DFT results

Calculations on cleavage through a sheet of S on Mo sites in the (100) plane of Mo [Im-3m] (2.52 S per nm² or 1 per 4 primitive cells of the plane, neutral cell, cut between atomic planes 1.58 Å apart) with r2SCAN+rVV10 on r2SCAN geometries (remark: not checked against measurements; r2SCAN probably overstates the clean faces' magnetism) yield a change in the rigid work of separation per S atom (from the pure crystal's) of -3.04 eV, a peak traction (in rigid separation, estimated at r2SCAN's peak opening) of 39.2 GPa and a relative change in the peak traction (from the pure crystal's, estimated at r2SCAN's peak opening) of -12.2 %.

Calculations on the band of the N-C stretch of CH2 bonded to C and N (mixed with the N-C stretch of CH3 bonded to N; the higher in wavenumber of 2 such; one mode per cell) at the reacting site after the step O-H* + Hf(NEtMe)4 → O-Hf(NEtMe)3* + HNEtMe on (101)-oriented alpha-cristobalite SiO2 with 4.9 Q3 Si-OH surface sites per nm² (1.6 nm² surface cell) with r2SCAN+rVV10 (remark: the product may have lower forms) yield a mean length of the stretching bonds of 1.459 Å, a Cartesian force constant between the bond's two atoms (along the bond) of 18.0 eV/Å² and a share of the named motion in the band of 40 %.

With rev-vdW-DF2, we obtain for the band of the antisymmetric Si-N stretch of N bonded to Hf and three Si (mixed with the skeletal bend at Si bonded to four N; the higher in wavenumber of 2 such; 4 modes per cell) at the reacting site after the step N-Hf(NH2)(NMe2)2* + NH3 → N-Hf(NH2)2(NMe2)* + HNMe2 (earlier: Hf(NMe2)4 binds at N-H and loses NMe2 as HNMe2, then NH3 replaces the grafted group's NMe2 with NH2, releasing HNMe2) on β-Si3N4(0001) with 6.0 NH2/nm² and 6.0 NH/nm² (1.5 nm² surface cell) (remark: not checked against measurements; the product may have lower forms) an infrared intensity (per cell, field normal to the surface) of 140 km/mol.

Calculations on the complex formed by a germanium substitutional on yttrium and a nitrogen substitutional on oxygen (Ge_{Y}–N_{O}) in cubic Y2O3 (charge -1, spin 1/2, on the Y site with 6 O at a mean 2.28 Å, about C1 symmetry, nucleus: O with 3 Y at 2.15 to 2.21 Å, 2.84 Å from the atom with the most spin) with DFT-HSE06 (remark: this charge is never the stable one) yield a net p spin on the atom (in its PAW sphere) of 0.010 electrons.

Calculations on a Si atom (in C4H13N2Si; bonded to H and 2 N, and to O of the surface) of reacted SiH(NMe2)3 (split into C4H13N2Si (on Hf and O) and C2H6N (on Hf)) on bare (001) surface of monoclinic HfO2 (adsorbed at an areal density of 0.95/nm²) with HSE06 ΔSCF on r2SCAN+rVV10 geometries (remark: its lab check passed, but had no case like this; the surface is metastable, as it has a lower form; other products may be lower) yield a core-level Si 2p3/2 binding energy (from the vacuum level of the adsorbate-free surface, calibrated to one measured line) of 106.79 eV.

With r2SCAN+rVV10, we obtain for SiMe3Cl adsorbed on bare amorphous Al2O3 (coverage 0.90 per nm², reacted: split into SiC3H9 (on O) and Cl (on Al), 1 Si-Cl bond opened) (remark: not checked against measurements; one small patch, and a learned potential made the glass; other products may be lower) a reactive adsorption energy from the gas (negative if exothermic) of -2.39 eV.

With optB86b-vdW, we obtain for a 4-layer stack of H-MoTe2 in AbA BcB AbA BcB stacking (atomic planes listed from the bottom, A/B/C for anions and a/b/c for cations) (remark: not checked against measurements; sensitive to the choice of valence shells) an interlayer binding energy (per interface) of 24.87 meV/Å².

Calculations on a shorted capacitor of tetragonal (P4mm) PbTiO3 (001) between SrO-ended SrRuO3(001) electrodes (17 cation planes thick, ending in TiO2, cubic perovskite SrRuO3 strained to fit the film, abrupt single-domain model, with Nb in place of all the outermost cations at its top interface, polarized away from the top interface) with HSE06 band edges on the r2SCAN+rVV10 line-up (remark: this method missed its lab check; sensitive to the k-mesh; carriers spilled into the film in r2SCAN+rVV10, so barriers and fields reflect a pinned band edge, not the interface; electrons in the film probably pin an interface's barrier) yield an electron barrier (interface that the polarization points away from) of 0.71 eV, an electron barrier (interface that the polarization points toward) of 0.18 eV, a hole barrier (interface that the polarization points away from) of 2.19 eV and a hole barrier (interface that the polarization points toward) of 2.72 eV.

Calculations on Al,Gd-codoped polar orthorhombic (Pca2_1) Hf0.5Zr0.5O2 with Al on 3.12% and Gd on 3.12% of the cation sites and compensating vacancies on 1.56% of the O sites (zero external stress, one Hf15Zr15AlGdO63 SQS supercell, one domain, index 1 for the long axis and 3 for the polar axis, pointing along P relative to fluorite) with DFT-HSE06 (remark: not checked against measurements) yield an elastic constant C11 of 314 GPa, an elastic constant C22 of 394 GPa, an elastic constant C33 of 393 GPa, an elastic constant C23 of 129 GPa, an elastic constant C13 of 91 GPa and an elastic constant C12 of 124 GPa.

With r2SCAN on HSE06 geometries, we obtain for copper at a substitutional site (Cu_{Ge}) in diamond-cubic Ge [Fd-3m] (at the measured lattice, charge -2, spin 1/2, about Cs symmetry, nucleus: Ge with 4 Ge at 2.45 Å, 4.09 Å from the atom with the most spin, mean of 3 alike) (remark: probably depends on the cell's size; sensitive to the k-mesh; the isotropic part lacks core polarization) an isotropic ⁷³Ge hyperfine coupling a of -5.29 MHz and an axial ⁷³Ge hyperfine coupling b (A∥ = a + 2b) of -1.19 MHz.

With RPBE on r2SCAN geometries, we obtain for an added Pt atom in a-Ru80P20 (geometry-optimized from the largest cavities, site average) (remark: not checked against measurements; a learned potential made the glass) a solution energy (against bulk Pt) of 0.82 eV and a solution energy at the easiest hop's saddle (against bulk Pt) of 2.02 eV.

With r2SCAN on HSE06 geometries, we obtain for the complex formed by a chlorine substitutional on carbon and a vanadium substitutional on silicon in 4H-SiC (4H polytype, charge -1, spin 3/2, on the hexagonal site of C and the hexagonal site of Si, about Cs symmetry, nucleus: C with 4 Si at 1.87 to 1.91 Å, 4.53 Å from the atom with the most spin, mean of 3 alike) a net spin on the atom (in its Voronoi cell) of 0.015 electrons.

Calculations on an extra B atom in amorphous Ta4N5 (mean over cells, without zero-point energy) with PBEsol on rescaled r2SCAN geometries (remark: not checked against measurements; a most stable site has a host atom moved to another place, and a lower one may have been missed; the chain of hops may not join up in DFT; for H in metallic glasses such barriers are mostly above the measured ones; a learned potential made the glass) yield an activation energy of diffusion of 2.87 eV.

Calculations on O on C's site next to O on C's site in C [Fd-3m] (charge +1, spin 1/2, about Cs symmetry, nucleus: C with 4 C at 1.53 to 1.55 Å, 2.33 Å from the atom with the most spin, mean of 2 alike) with PBEsol on HSE06 geometries yield an isotropic ¹³C hyperfine coupling a of 39.9 MHz, an axial ¹³C hyperfine coupling b (A∥ = a + 2b) of 4.03 MHz and a net spin on the atom (in its Voronoi cell) of 0.037 electrons.

With DFT (LDA), we obtain for a bilayer of GaSe-type GaInS2 (S-In-Ga-S from the bottom) on PtSe2 in AbC BaaB stacking (sites labeled bottom to top, uppercase for anions and lowercase for cations, strained to the same lattice parameter) (remark: not checked against measurements) an energy relative to AbC AccA stacking of 1.92 meV per unit cell, an interlayer spacing between the facing atomic planes of 2.824 Å, an electrostatic potential step (vacuum above minus below) of 358.9 mV, an interlayer shear mode of rigid layers of 16.7 cm-1 and an interlayer breathing mode of rigid layers of 28.6 cm-1.

Calculations on an In atom (bonded to 5 O; 3.90 Å from the defect) at interstitial H (charge +1; as a hydroxyl; nearest metals In at 2.6 Å, In at 2.6 Å, In at 2.7 Å, Zn at 2.8 Å and Zn at 2.9 Å) in indium zinc oxide (amorphous, 2 In per 1 Zn) with LAK on r2SCAN geometries (remark: such values missed their lab check, which had only other elements; a learned potential made the glass; the sign means little, as η is near 1) yield a quadrupole coupling C_Q of ¹¹⁵In of 164 MHz.